1. La₂AsBi (R-3m, #166), (11-20) surface plane, t_film = 8.9 Å: BEEF-vdW (remark: doubtful: it includes the strain energy of another functional's geometry) surface energy 0.94 J/m2